Simulation summary

r2SCAN meta-GGA run on wz-GaN:Ca,Hf with 8.33% Ca and 8.33% Hf as percentages of all cation sites, single-domain, fully relaxed Ga40Ca4Hf4N48 supercell, one special quasi-random structure (remark: the same calculation in r2SCAN+rVV10 missed its lab check) finished: piezoelectric constant d33 = 5.2 pm/V, piezoelectric constant d31 = -2.3 pm/V, piezoelectric constant d15 = -3.7 pm/V, piezoelectric constant d33,f of a clamped film (along c) = 3.56 pm/V
r2SCAN meta-GGA run on wurtzite Al0.67Sc0.33N with As on 4.17% of the anion sites, stress-free, one quasi-random Al32Sc16N46As2 cell, single domain (remark: the same calculation in r2SCAN+rVV10 missed its lab check) finished: piezoelectric constant d33 = 12.5 pm/V, piezoelectric constant d31 = -4.6 pm/V, piezoelectric constant d15 = -2.6 pm/V, piezoelectric constant d33,f of a clamped film (along c) = 8.08 pm/V
r2SCAN+rVV10 run on ZrO2 in the polar orthorhombic Pca2_1 structure with Mo replacing 12.5% of the cations and 6.25% of the cation sites left empty for charge compensation, at zero stress, single quasirandom Zr26Mo4O64 supercell without domain walls, tensor axes: 1 long axis, 3 along P (P = 0 in fluorite) (remark: not checked against measurements; uncertain, as one strain is very soft; functionals disagree widely) finished: piezoelectric constant d33 = -1.9 pm/V
HSE06 hybrid DFT run on Pca2₁ ZrO2 with 6.25% Al on cation sites and compensating vacancies on 1.56% of O sites, dopants filling adjacent cation planes perpendicular to the b axis in turn, unstressed Zr30Al2O63 supercell, single-domain, long axis labelled 1, positive 3 along the polarization relative to the fluorite parent phase (remark: not checked against measurements) finished: piezoelectric constant d33 = -2.7 pm/V, piezoelectric constant d31 = -7.5 pm/V, piezoelectric constant d32 = -1.8 pm/V, piezoelectric constant d15 = -6.5 pm/V, piezoelectric constant d24 = 10.4 pm/V, piezoelectric constant d33,f of a clamped film (along c) = -4.55 pm/V
r2SCAN meta-GGA run on wz-GaN:Mg,Si with 12.5% Mg and 12.5% Si as percentages of all cation sites, single-domain, fully relaxed Ga36Mg6Si6N48 supercell, one special quasi-random structure (remark: the same calculation in r2SCAN+rVV10 missed its lab check) finished: piezoelectric constant d33 = 3.0 pm/V, piezoelectric constant d31 = -1.5 pm/V, piezoelectric constant d15 = -3.0 pm/V, piezoelectric constant d33,f of a clamped film (along c) = 2.23 pm/V
r2SCAN+rVV10 run on wz-GaN:Mg,Nb with 16.7% Mg and 8.33% Nb as percentages of all cation sites, single-domain, fully relaxed Ga36Mg8Nb4N48 supercell, one special quasi-random structure (remark: this method missed its lab check) finished: piezoelectric constant d33 = 4.9 pm/V, piezoelectric constant d31 = -2.1 pm/V, piezoelectric constant d15 = -3.3 pm/V, piezoelectric constant d33,f of a clamped film (along c) = 3.48 pm/V
r2SCAN meta-GGA run on Al-doped ferroelectric HfO2 (Pca21, 12.5% cation substitution, 3.12% of O sites vacant for charge compensation) with dopants filling adjacent (001) cation planes one after another, unstressed Hf28Al4O62 supercell, single-domain, long axis labelled 1, positive 3 along the polarization relative to the fluorite parent phase (remark: not checked against measurements; uncertain, as one strain is very soft) finished: piezoelectric constant d33 = -1.7 pm/V, piezoelectric constant d31 = -8.3 pm/V, piezoelectric constant d32 = -0.5 pm/V, piezoelectric constant d15 = -13.1 pm/V, piezoelectric constant d24 = 14.4 pm/V
r2SCAN meta-GGA run on Ga0.75Sc0.25N (wurtzite), Lu content 8.33% of cation sites, single-domain, fully relaxed Ga32Sc12Lu4N48 supercell, one special quasi-random structure (remark: the same calculation in r2SCAN+rVV10 missed its lab check) finished: piezoelectric constant d33 = 13.1 pm/V, piezoelectric constant d31 = -5.0 pm/V, piezoelectric constant d15 = -3.1 pm/V, piezoelectric constant d33,f of a clamped film (along c) = 7.87 pm/V
r2SCAN+rVV10 run on Pca2₁ ZrO2 with 18.8% Gd on cation sites, compensated by vacancies on 4.69% of O sites, at zero stress, single quasirandom Zr26Gd6O61 supercell without domain walls, tensor axes: 1 long axis, 3 along P (P = 0 in fluorite) (remark: not checked against measurements; the polar phase is strongly distorted; a more distorted form of the stress-free polar phase is lower; linear only in small strains; functionals disagree widely) finished: piezoelectric constant d33 = -1.1 pm/V, piezoelectric constant d33,f of a clamped film (along c) = -1.14 pm/V
r2SCAN meta-GGA run on wurtzite GaN with Hf on 6.25% of the cation sites and compensating vacancies on 2.08% of the cation sites, stress-free, one quasi-random Ga44Hf3N48 cell, single domain (remark: the same calculation in r2SCAN+rVV10 missed its lab check) finished: piezoelectric constant d33 = 3.3 pm/V, piezoelectric constant d31 = -1.5 pm/V, piezoelectric constant d15 = -3.1 pm/V, piezoelectric constant d33,f of a clamped film (along c) = 2.45 pm/V
DFT (PBEsol) run on wurtzite-type Al0.67Sc0.33N doped with calcium on 4.17% of the cation sites and oxygen on 4.17% of the anion sites, single-domain, fully relaxed Al30Sc16Ca2N46O2 supercell, one special quasi-random structure (remark: the same calculation in r2SCAN+rVV10 missed its lab check) finished: piezoelectric constant d33 = 43.1 pm/V, piezoelectric constant d31 = -14.8 pm/V, piezoelectric constant d15 = -2.4 pm/V, piezoelectric constant d33,f of a clamped film (along c) = 19.27 pm/V
r2SCAN+rVV10 run on wz-AlN:Sr,Hf with 25% Sr and 25% Hf as percentages of all cation sites, single-domain, fully relaxed Al24Sr12Hf12N48 supercell, one special quasi-random structure (remark: this method missed its lab check) finished: piezoelectric constant d33 = 20.7 pm/V, piezoelectric constant d31 = -7.7 pm/V, piezoelectric constant d15 = -5.0 pm/V, piezoelectric constant d33,f of a clamped film (along c) = 10.87 pm/V
DFT-LDA run on HfO2 (polar orthorhombic, Pca2_1) co-doped with La on 6.25% and Al on 6.25% of cation sites, with charge-compensating vacancies on 3.12% of the O sublattice, at zero stress, single quasirandom Hf28La2Al2O62 supercell without domain walls, tensor axes: 1 long axis, 3 along P (P = 0 in fluorite) (remark: not checked against measurements; the polar phase is strongly distorted) finished: piezoelectric constant d33 = -2.6 pm/V, piezoelectric constant d31 = 1.6 pm/V, piezoelectric constant d32 = -5.3 pm/V, piezoelectric constant d15 = -1.7 pm/V, piezoelectric constant d24 = 11.4 pm/V, piezoelectric constant d33,f of a clamped film (along c) = -3.98 pm/V
DFT-LDA run on wurtzite GaN with Ca on 8.33% of the cation sites and Ge on 8.33% of the cation sites, stress-free, one quasi-random Ga40Ca4Ge4N48 cell, single domain (remark: the same calculation in r2SCAN+rVV10 missed its lab check) finished: piezoelectric constant d33 = 3.7 pm/V, piezoelectric constant d31 = -1.8 pm/V, piezoelectric constant d15 = -4.4 pm/V, piezoelectric constant d33,f of a clamped film (along c) = 2.52 pm/V
r2SCAN meta-GGA run on wurtzite Al0.75Sc0.25N with 18.8% Zn on the cation sublattice compensated by V_N on 6.25% of N sites, single-domain, fully relaxed Al27Sc12Zn9N45 supercell, one special quasi-random structure (remark: the same calculation in r2SCAN+rVV10 missed its lab check) finished: piezoelectric constant d33 = 18.5 pm/V, piezoelectric constant d31 = -6.6 pm/V, piezoelectric constant d15 = -2.5 pm/V, piezoelectric constant d33,f of a clamped film (along c) = 10.98 pm/V
DFT (PBEsol) run on HfO2 (polar orthorhombic, Pca2_1) co-doped with Al on 6.25% and Sc on 6.25% of cation sites, with charge-compensating vacancies on 3.12% of the O sublattice, at zero stress, single quasirandom Hf28Al2Sc2O62 supercell without domain walls, tensor axes: 1 long axis, 3 along P (P = 0 in fluorite) (remark: not checked against measurements; uncertain, as one strain is very soft; functionals disagree widely) finished: piezoelectric constant d33 = 10.0 pm/V
HSE06 hybrid DFT run on wurtzite GaN with Zn on 6.25% of the cation sites and W on 2.08% of the cation sites, stress-free, one quasi-random Ga44Zn3WN48 cell, single domain (remark: the same calculation in r2SCAN+rVV10 missed its lab check) finished: piezoelectric constant d33 = 2.6 pm/V, piezoelectric constant d31 = -1.4 pm/V, piezoelectric constant d15 = -2.8 pm/V, piezoelectric constant d33,f of a clamped film (along c) = 1.91 pm/V
DFT-LDA run on wz-AlN:Zn,Si with 16.7% Zn and 16.7% Si as percentages of all cation sites, single-domain, fully relaxed Al32Zn8Si8N48 supercell, one special quasi-random structure (remark: the same calculation in r2SCAN+rVV10 missed its lab check) finished: piezoelectric constant d33 = 4.7 pm/V, piezoelectric constant d31 = -2.1 pm/V, piezoelectric constant d15 = -3.5 pm/V, piezoelectric constant d33,f of a clamped film (along c) = 3.46 pm/V
DFT-LDA run on polar orthorhombic (Pca21) ZrO2 with Se on 6.25% of the anion sites, unstressed Zr32O60Se4 supercell, single-domain, long axis labelled 1, positive 3 along the polarization relative to the fluorite parent phase (remark: not checked against measurements) finished: piezoelectric constant d33 = -7.7 pm/V, piezoelectric constant d31 = 0.2 pm/V, piezoelectric constant d32 = -0.6 pm/V, piezoelectric constant d15 = -1.3 pm/V, piezoelectric constant d24 = 5.5 pm/V, piezoelectric constant d33,f of a clamped film (along c) = -7.91 pm/V
DFT-LDA run on wurtzite Zn0.67Mg0.33O with 4.17% Na on the cation sublattice compensated by V_O on 2.08% of O sites, single-domain, fully relaxed Zn30Mg16Na2O47 supercell, one special quasi-random structure (remark: the same calculation in r2SCAN+rVV10 missed its lab check) finished: piezoelectric constant d33 = 18.0 pm/V, piezoelectric constant d31 = -8.0 pm/V, piezoelectric constant d15 = -12.0 pm/V, piezoelectric constant d33,f of a clamped film (along c) = 8.72 pm/V
r2SCAN+rVV10 run on wz-AlN:In,Lu with 4.17% In and 4.17% Lu as percentages of all cation sites, single-domain, fully relaxed Al44In2Lu2N48 supercell, one special quasi-random structure (remark: this method missed its lab check) finished: piezoelectric constant d33 = 6.1 pm/V, piezoelectric constant d31 = -2.5 pm/V, piezoelectric constant d15 = -2.9 pm/V, piezoelectric constant d33,f of a clamped film (along c) = 4.45 pm/V
r2SCAN meta-GGA run on ZrO2 (polar orthorhombic, Pca2_1) co-doped with Al on 6.25% and Sc on 6.25% of cation sites, with charge-compensating vacancies on 3.12% of the O sublattice, at zero stress, single quasirandom Zr28Al2Sc2O62 supercell without domain walls, tensor axes: 1 long axis, 3 along P (P = 0 in fluorite) (remark: not checked against measurements; the polar phase is strongly distorted; a more distorted form of the stress-free polar phase is lower) finished: piezoelectric constant d33 = -4.8 pm/V, piezoelectric constant d31 = -0.1 pm/V, piezoelectric constant d32 = -2.6 pm/V, piezoelectric constant d15 = -0.6 pm/V, piezoelectric constant d24 = 13.2 pm/V, piezoelectric constant d33,f of a clamped film (along c) = -5.66 pm/V
DFT (PBEsol) run on wz-GaN:Zn,Zr with 12.5% Zn and 12.5% Zr as percentages of all cation sites, single-domain, fully relaxed Ga36Zn6Zr6N48 supercell, one special quasi-random structure (remark: the same calculation in r2SCAN+rVV10 missed its lab check) finished: piezoelectric constant d33 = 9.7 pm/V, piezoelectric constant d31 = -4.0 pm/V, piezoelectric constant d15 = -3.6 pm/V, piezoelectric constant d33,f of a clamped film (along c) = 6.40 pm/V
r2SCAN+rVV10 run on wz-GaN:Mg,Mo with 6.25% Mg and 2.08% Mo as percentages of all cation sites, single-domain, fully relaxed Ga44Mg3MoN48 supercell, one special quasi-random structure (remark: this method missed its lab check) finished: piezoelectric constant d33 = 3.2 pm/V, piezoelectric constant d31 = -1.6 pm/V, piezoelectric constant d15 = -3.2 pm/V, piezoelectric constant d33,f of a clamped film (along c) = 2.37 pm/V